Computed values

AgIn₂Ga₉ (P4/mmm, no. 123) by DFT (LDA) => DOS within ~0.4 eV of EF 0.387 states/eV per atom